First-principles data

r²SCAN gives Ba2AgTeO6(112) (I4/m, #87) (terminated by O over O and O) a moment within spheres of topmost atoms (Ag) of 0.01 μB.